Calculated properties

Crystal & Space group & System & Functional & Remark & Energy of formation [eV per atom] \\
\hline
Ca$_{2}$TiSnO$_{6}$ & P4/mmm, no. 123 & - & DFT (PBEsol) & - & -2.65 \\
K$_{4}$AgAuBiSb & Cm, no. 8 & - & SevenNet-0 (machine-learned potential) & - & -0.44 \\
monoclinic LaScCu2O4 & C2/m, #12 & - & SevenNet-0 (machine-learned potential) & - & -2.33 \\
ordered TiS$_{1.25}$Se$_{0.75}$ & P3m1, no. 156 & P3m1 ordering, 25% unlike pairs & rev-vdW-DF2 & doubtful: it includes the strain energy of another functional's geometry & -1.20 \\
Sr$_{3}$Hf$_{2}$ZrO$_{9}$ & P4/mmm, no. 123 & - & DFT (PBEsol) & - & -3.44 \\
Ge2Sn4S3Se3 & P2/m & - & DFT (PBE) & doubtful: it includes the strain energy of another functional's geometry & -0.30 \\
CoMgAl$_{4}$O$_{8}$ & F$\bar{4}$3m, no. 216 & - & AM05 & doubtful: it includes the strain energy of another functional's geometry & -2.64 \\
Bi$_{3}$Sb & Pm, no. 6 & - & PBE+D3 & - & 0.00 \\
HfTa$_{2}$TiSi$_{4}$ & Pmmm, no. 47 & - & DFT (PBEsol) & - & -0.43 \\
Gd$_{2}$HfO$_{5}$ & Cmcm, no. 63 & - & PBE+U & - & -3.93 \\
Sr$_{2}$Zr$_{2}$Ni$_{3}$O$_{8}$ & I4/mmm, no. 139 & - & DFT (PBEsol) & - & -1.99 \\
Al$_{5}$InAsSb$_{5}$ & Cm, no. 8 & - & TPSS & doubtful: it includes the strain energy of another functional's geometry & -0.16 \\